DFT results

Task: estimate the r2SCAN meta-GGA result for SrPtNiGa2 [P4/nmm].
Answer: length of lattice vector a 4.336 angstrom and cell parameter along the c axis 9.974 angstrom

Task: estimate the HSE06 hybrid DFT result for FePd4Co4 [C2/m].
Answer: net magnetization 1.43 μ_B/atom

Q: What does HSE06 hybrid DFT give for the (010) surface of Ca4PBr5 [C2/m] (4.2 Å film)?
A: The calculated bandgap is 2.51 eV.

Q: What does r2SCAN meta-GGA give for Sc_Cu^× in Sc4Pd2CuIn [No. 166] (32-atom cell)?
A: The average DOS within approximately ±0.4 eV of the Fermi level is 0.783 states/eV per atom.

Q: What does r²SCAN+SOC give for Al_Ge in beta-MoGe2 [No. 139] (1 in 18) (remark: doubtful: it includes the strain energy of another functional's geometry)?
A: The substitutional energy is -0.60 eV.

Q: What does HSE06 hybrid DFT give for the K2MoO2S2(001) surface [No. 15] (8.2 Å film)?
A: The average distance from each atom to its closest neighbor is 2.161 angstrom, the distance between the top and bottom atomic planes of the slab is 7.492 angstrom and the closest atom–atom distance is 1.726 angstrom.

Task: estimate the HSE06 hybrid DFT result for Au_B in chalcopyrite CuBSe2 [No. 122] (1 in 10).
Answer: calculated largest eigenvalue gap in the neighborhood of the Fermi level 2.250 eV and calculated energy gap between occupied and unoccupied states 0.000 eV

Q: What does HSEsol give for the MgSc2B6(10-10) surface [No. 191] (14.0 Å film) (remark: doubtful)?
A: The work function φ is 3.84 eV.

Task: estimate the r2SCAN meta-GGA result for the Pb3Sn2Se4Te(11-20) surface [No. 160] (8.6 Å film).
Answer: IP 4.60 eV

Q: What does vdW-DF-cx give for the SrNi4P2(001) surface [No. 136] (3.5 Å film) (remark: doubtful)?
A: The average DOS within approximately ±0.2 eV of the Fermi level is 0.844 states/eV per atom.

Q: What does GGA-PBEsol give for the ordered FeGa0.2Al0.8(110) surface [No. 123] (6.0 Å film)?
A: The net magnetization is 0.81 μ_B/atom.

Q: What does TM give for Si substituting for Se in Cu2ZnSnSe4 [I-42m] (1 in 16) (remark: doubtful: it includes the strain energy of another functional's geometry)?
A: The substitutional energy is 2.18 eV.

Q: What does SG4 give for MgSnZn2O4 [No. 8]?
A: The calculated minimum direct energy gap is 1.764 eV.

Q: What does HISS give for LaAlO3 [No. 74]?
A: The calculated bandgap is 5.94 eV.
Experimentally, LaAlO3 (amorphous) has a band gap of 5.6 eV.

Q: What does GGA-PBEsol give for chalcopyrite MgSnAs2 [I-42d]?
A: The incompressibility is 51 GPa.

Q: What does HSE06 hybrid DFT give for FeRuAg2O8 [No. 82]?
A: The net magnetization is 0.17 μ_B/atom.

Task: estimate the GGA-PBEsol result for the (110) surface of Pt3Ni5 [P4/mmm] (9.4 Å film).
Answer: net magnetization 0.56 μ_B/atom

Q: What does PET-OMAD-S (machine-learned potential) give for SrCaZn2Sn2 [No. 156]?
A: The atomic volume is 24.2 Å^3/atom.

Q: What does HSE06 hybrid DFT give for the ordered In0.5Ga0.5Sb(010) surface [No. 26] (7.7 Å film)?
A: The CBM depth below vacuum is 3.81 eV.

Task: estimate the optB88-vdW result for O_i^× in Ti4Cu3O12 [No. 204] (38-atom cell, from the pure elements) (remark: doubtful: it includes the strain energy of another functional's geometry).
Answer: energy of formation 1.64 eV

Task: estimate the MS-PBEl result for the TiPdZnAl(110) surface [No. 216] (10.9 Å film).
Answer: calculated bandgap 0.00 eV

Q: What does r2SCAN meta-GGA give for Te substituting for Sb (site 3 of 3) in In4AlSb5 [I-4m2] (10% Te)?
A: The length of lattice vector a is 4.613 angstrom, the cell parameter along the c axis is 32.62 angstrom, the ⟨d⟩ from the doped site to its 4 NNs is 2.938 angstrom and the volume change per atom is 2.136 %.

Q: What does r²SCAN+D3(BJ) give for the SrAs2O6(10-11) surface [No. 193] (3.9 Å film)?
A: The IP is 8.12 eV.

Task: estimate the r2SCAN meta-GGA result for a neutral Sc vacancy (site 3 of 3) in Sc3HfSn2C2 [P3m1] (32-atom cell, from the pure elements) (remark: doubtful).
Answer: energy of formation 5.11 eV

Task: estimate the evGW0@r²SCAN result for V_O^× (next to 1 Al, 1 Ga and 2 Ni) in NiGaAlO4 [No. 74] (28-atom cell) (remark: not the ground state).
Answer: calculated largest eigenvalue gap in the neighborhood of the Fermi level 3.407 eV and calculated energy gap between occupied and unoccupied states 3.407 eV

Q: What does MACE-MPA-0 (machine-learned potential) give for Ba2Sr3Nb4O15 [P3m1]?
A: The atomic volume is 14.4 Å^3/atom.

Task: estimate the r2SCAN meta-GGA result for Mg2ScPd2 [P-3m1].
Answer: ΔH_f -0.63 eV/atom

Q: What does HSE06 hybrid DFT give for the HfTiN(001) surface [No. 12] (14.5 Å film)?
A: The calculated bandgap is 0.00 eV.

Q: What does r²SCAN-L give for a 2D slab of Ti2SiAsTe2 [No. 115] (3 layers) (remark: doubtful)?
A: The work function φ is 4.72 eV.

Task: estimate the r2SCAN meta-GGA result for Bi_Zn (site 1 of 5) in MgZn5SeTe5 [No. 1] (1 in 10).
Answer: length of lattice vector a 4.320 angstrom, lattice parameter b 7.221 angstrom, cell parameter along the c axis 11.49 angstrom, ⟨d⟩ from the doped site to its 4 NNs 3.045 angstrom and volume change per atom 3.464 %

Q: What does SCAN+rVV10 give for PdSnS [No. 198] (remark: doubtful: it includes the strain energy of another functional's geometry)?
A: The ΔH_f is -0.61 eV/atom.

Q: What does HSE06 hybrid DFT give for the BaMn2Ge2(101) surface [No. 139] (3.8 Å film) (remark: doubtful)?
A: The work function φ is 4.32 eV.